Calculated properties

α-aluminium oxide, zinc–yttrium complex (Zn_Al–Y_Al), charge -1, atom: O with 2 Al at 1.75 to 1.83 Å, 1 Y at 2.04 Å and 1 Zn at 2.18 Å, 2.0 Å from the defect; HSE06 ΔSCF on r²SCAN geometries (remark: such values missed their lab check); core-level O 1s binding-energy shift (relative to the perfect crystal): -1.33 eV
rhombohedral bismuth triselenide (R-3m), chlorine substituting for selenium, on the 6c site with 3 Bi neighbours at a mean 2.85 Å; r²SCAN+rVV10 with HSE06 band edges + a hydrogenic model with r²SCAN's band mass (remark: spin-orbit coupling matters here, and is left out; this method missed its lab check); transition level above valence band (+1/0): 0.81 eV; transition level below conduction band (+1/0): 0.00 eV
initially bare Au(111), after adsorbing 20.6 O per nm², reaction H2O(g) → O(surface) + H2(g), 0.87 nm² cell; rev-vdW-DF2//r²SCAN+rVV10 (remark: r2SCAN+rVV10 missed its lab check; a rebuilt layer, which a real surface needn't reach); mean reaction energy (from zero up to this coverage): 2.26 eV
gallium(III) phosphide, rhenium substituting for gallium, net spin 1 μB at charge +1 and 0 μB at charge 0; HSE06 (remark: such barriers missed their lab check, and real ones can be far lower); Marcus capture barrier (hole capture at charge 0): 0.23 eV
aqueous-phase Sc–N bond scission by HF + H₃O⁺ in the ScN model cluster ScF₂(H₂O)-NHSc(OH)₂(H₂O), 3 further explicit waters, etchant at 1 mol/L, its parts already together, a path on which the metal first binds the new group; PBE0-D3(BJ)/SMD//B3LYP-D4 (remark: this method missed its lab check; the change with temperature is unreliable; the metal has fewer neighbors than in many solids, so may react far more easily than its film; the metal may hold too few waters; ωB97M-V's barriers on metals are below measured ones; forms with a further bridge, which can be much lower, were left out); log10 of the Eyring rate per bond in s⁻¹ (80 °C, 1 mol/L of preassociated etchant): 5.6
Ga₃AlP₄ (P-43m), arsenic substituting for phosphorus, an ordered alloy, with the pure elements as reservoirs; rev-vdW-DF2 with HSE06 band edges (remark: not checked against measurements); formation energy with Fermi level in mid gap: 0.26 eV; most stable charge with Fermi level in mid gap: 0.00 e
W(110) with 0.5 ML O in threefold hollows, (2×1), recoil ejection of W from the surface, kick along the outward normal to the W atom, which has 10 W-W and 2 W-O bonds to the surface and lies 1.14 Å below the highest atom, 1.13 nm² cell at 0 K; r2SCAN (remark: this method missed its lab check on differences between elements' cohesive energies; the free atom's calculated spin isn't the real one's); frozen-atom removal energy (to take neutral W far away with every atom frozen): 11.38 eV
overlayer of NH₂ on Al-terminated NiAl(100), 1.0 nm² cell; RPBE//rev-vdW-DF2 (remark: not checked against measurements; at best metastable in rev-vdW-DF2; a forced packing, past saturation); mean formation energy per adsorbate (14.1 per nm², against NH3(g) and H2(g)): -0.08 eV